Computed values

Crystal	Symmetry	Case	Functional	D(E) averaged from about 0.2 eV below to about 0.2 eV above E$_{F}$ [states/eV per atom]
Mo$_{2}$S$_{3}$Se$_{3}$Ta	Cm, monoclinic	biaxial ε$_{∥}$ = +0.5%, (001) plane	LDA	0.353